r2SCAN + spin-orbit coupling predicts that free carriers (electrons) in InAlO3 (P63/mmc) has a Seebeck coefficient α for a doping density of 1e+18/cm³ at 600 K of -426 μV/K, a Seebeck coefficient α for a doping density of 1e+19/cm³ at 600 K of -233 μV/K and a Seebeck coefficient α for a doping density of 1e+20/cm³ at 600 K of -84 μV/K.

r2SCAN + spin-orbit coupling gives holes in KNaTeO3·3H2O (P31c) a Seebeck coefficient α for a doping density of 1e+18/cm³ at 600 K of 781 μV/K, a Seebeck coefficient α for a doping density of 1e+19/cm³ at 600 K of 582 μV/K, a Seebeck coefficient α for a doping density of 1e+20/cm³ at 600 K of 384 μV/K and a Seebeck coefficient α for a doping density of 1e+21/cm³ at 600 K of 180 μV/K.

HSE06 + spin-orbit coupling gives electrons in Ca6Sn2NF (Fm-3m) a Seebeck coefficient α for a doping density of 1e+18/cm³ at 600 K of -434 μV/K, a Seebeck coefficient α for a doping density of 1e+19/cm³ at 600 K of -258 μV/K and a Seebeck coefficient α for a doping density of 1e+20/cm³ at 600 K of -106 μV/K.

r2SCAN + spin-orbit coupling gives holes in ErVO4 (I41/amd) a Seebeck coefficient α for a doping density of 1e+18/cm³ at 600 K of 819 μV/K, a Seebeck coefficient α for a doping density of 1e+19/cm³ at 600 K of 621 μV/K, a Seebeck coefficient α for a doping density of 1e+20/cm³ at 600 K of 423 μV/K and a Seebeck coefficient α for a doping density of 1e+21/cm³ at 600 K of 234 μV/K.

HSE06 + spin-orbit coupling gives free carriers (electrons) in α-HfNBr a Seebeck coefficient α for a doping density of 1e+18/cm³ at 600 K of -554 μV/K, a Seebeck coefficient α for a doping density of 1e+19/cm³ at 600 K of -356 μV/K, a Seebeck coefficient α for a doping density of 1e+20/cm³ at 600 K of -160 μV/K and a Seebeck coefficient α for a doping density of 1e+21/cm³ at 600 K of -24 μV/K.

HSE06 + spin-orbit coupling predicts that electrons in Ag2CdGeTeSe3 (Cm) has a Seebeck coefficient α for a doping density of 1e+18/cm³ at 600 K of -295 μV/K, a Seebeck coefficient α for a doping density of 1e+19/cm³ at 600 K of -129 μV/K and a Seebeck coefficient α for a doping density of 1e+20/cm³ at 600 K of -53 μV/K.

HSE06 + spin-orbit coupling predicts that free carriers (electrons) in SrCaMgP2 (Cmc21) has a Seebeck coefficient α for a doping density of 1e+18/cm³ at 600 K of -486 μV/K, a Seebeck coefficient α for a doping density of 1e+19/cm³ at 600 K of -290 μV/K, a Seebeck coefficient α for a doping density of 1e+20/cm³ at 600 K of -121 μV/K and a Seebeck coefficient α for a doping density of 1e+21/cm³ at 600 K of -50 μV/K.

HSE06 + spin-orbit coupling gives free carriers (electrons) in ZrVO4F (C2/m) a Seebeck coefficient α for a doping density of 1e+18/cm³ at 600 K of -649 μV/K, a Seebeck coefficient α for a doping density of 1e+19/cm³ at 600 K of -451 μV/K, a Seebeck coefficient α for a doping density of 1e+20/cm³ at 600 K of -257 μV/K and a Seebeck coefficient α for a doping density of 1e+21/cm³ at 600 K of -89 μV/K.

HSE06 + spin-orbit coupling gives free carriers (electrons) in Rb3Au3Sb2 (R-3m) a Seebeck coefficient α for a doping density of 1e+18/cm³ at 600 K of -487 μV/K, a Seebeck coefficient α for a doping density of 1e+19/cm³ at 600 K of -296 μV/K, a Seebeck coefficient α for a doping density of 1e+20/cm³ at 600 K of -155 μV/K and a Seebeck coefficient α for a doping density of 1e+21/cm³ at 600 K of -68 μV/K.

HSE06 + spin-orbit coupling predicts that hole transport in O3-NaScO2 has a Seebeck coefficient α for a doping density of 1e+18/cm³ at 600 K of 804 μV/K, a Seebeck coefficient α for a doping density of 1e+19/cm³ at 600 K of 606 μV/K, a Seebeck coefficient α for a doping density of 1e+20/cm³ at 600 K of 408 μV/K and a Seebeck coefficient α for a doping density of 1e+21/cm³ at 600 K of 219 μV/K.

r2SCAN + spin-orbit coupling gives free carriers (electrons) in La3NbO7 (Cmcm) a Seebeck coefficient α for a doping density of 1e+18/cm³ at 600 K of -727 μV/K, a Seebeck coefficient α for a doping density of 1e+19/cm³ at 600 K of -528 μV/K, a Seebeck coefficient α for a doping density of 1e+20/cm³ at 600 K of -330 μV/K and a Seebeck coefficient α for a doping density of 1e+21/cm³ at 600 K of -132 μV/K.

r2SCAN + spin-orbit coupling gives electrons in SrCa6O(PO4)4 (R-3m) a Seebeck coefficient α for a doping density of 1e+18/cm³ at 600 K of -522 μV/K, a Seebeck coefficient α for a doping density of 1e+19/cm³ at 600 K of -325 μV/K, a Seebeck coefficient α for a doping density of 1e+20/cm³ at 600 K of -145 μV/K and a Seebeck coefficient α for a doping density of 1e+21/cm³ at 600 K of -35 μV/K.